First-principles data

formula	space group	system	method	remark	specific surface energy [J m-2]	expt.
CaF2-type CoSi$_2$(110) slab	-	3.8 Å film	PW91	doubtful: it includes the strain energy of another functional's geometry	1.54	-
WHfTe$_8$(100) slab	P422, No. 89	6.5 Å film	MACE-MPA-0 (machine-learned potential)	-	0.11	-
Pb$_6$SeS$_5$(010) slab	C2/m, No. 12	6.4 Å film	DFT (PBE)	-	0.56	-
SnS$_2$(001) slab	Fd$\bar{3}$m, No. 227	10.4 Å film	PBE+D3	doubtful: it includes the strain energy of another functional's geometry	0.46	-
HfSiTe	P4/nmm	(100) surface, 7.3 Å film	RPBE	doubtful: it includes the strain energy of another functional's geometry	1.28	-
beta-Ga2O3	C2/m	(100) surface, 11.9 Å film	SevenNet-0 (machine-learned potential)	-	0.45	-
W$_2$Ti(100) slab	Fmmm, No. 69	7.9 Å film	DFT (PBEsol)	doubtful: it includes the strain energy of another functional's geometry	3.34	-
TaTiSi$_2$(11$\bar{2}$0) slab	P$\bar{6}$m2, No. 187	4.4 Å film	DFT (PBE)	doubtful: it includes the strain energy of another functional's geometry	1.97	-
rock-salt SnSe	Fm-3m	(110) surface, 8.4 Å film	DFT-LDA	doubtful: it includes the strain energy of another functional's geometry	0.39	-
fcc Pd(111) slab	-	9.0 Å film	r2SCAN meta-GGA	doubtful: it includes the strain energy of another functional's geometry	1.52	Pd (fcc, Fm-3m): mean surface energy 2.1 J/m²
WP$_2$(100) slab	C2/m, No. 12	3.7 Å film	optB88-vdW	doubtful: it includes the strain energy of another functional's geometry	1.68	-
Fe$_2$AsI(11$\bar{2}$0) slab	P$\bar{6}$m2, No. 187	5.6 Å film	MACE-MPA-0 (machine-learned potential)	-	0.19	-
HfTaSi2	R-3m	(11-20) surface, 7.3 Å film	MACE-MPA-0 (machine-learned potential)	-	1.67	-
CuIr(11$\bar{2}$0) slab	P$\bar{6}$m2, No. 187	5.3 Å film	DFT (PBE)	doubtful: it includes the strain energy of another functional's geometry	2.19	-
HfO$_2$(001) slab	Pbca, No. 61	5.1 Å film	PET-MAD-S 1.6 (machine-learned potential)	-	1.76	-
InNbTiC(11$\bar{2}$0) slab	P$\bar{6}$m2, No. 187	6.3 Å film	DFT (PBE)	-	2.14	-
FeSi-type OsSi	P213	(001) surface, 4.7 Å film	PW91	doubtful: it includes the strain energy of another functional's geometry	2.33	-
LaFe2Si2	I4/mmm	(101) surface, 15.0 Å film	DFT (PBE)	doubtful	1.91	-
AlCuNiAg(110) slab	P4mm, No. 99	8.2 Å film	DFT (PBE)	doubtful: it includes the strain energy of another functional's geometry	1.38	-
ordered Mg$_{0.5}$Zn$_{0.5}$O(11$\bar{2}$0) slab	P3m1, No. 156	4.9 Å film	DFT (PBEsol)	-	1.28	-
GeSi$_2$N$_4$(010) slab	P2$_1$/m, No. 11	5.9 Å film	DFT (PBEsol)	-	2.52	-
rock-salt HfC(001) slab	Fm$\bar{3}$m, No. 225	20.9 Å film	DFT-LDA	doubtful: it includes the strain energy of another functional's geometry	2.22	HfC (phase not stated): mean surface energy 1.825 J/m² (1773 K, multiphase equilibrium)
NiFe$_2$Si(110) slab	F$\bar{4}$3m, No. 216	5.9 Å film	SevenNet-l3i5 (machine-learned potential)	-	1.43	-
Zr$_2$CAl MAX phase(10$\bar{1}$0) slab	-	14.2 Å film	DFT (PBEsol)	-	2.38	-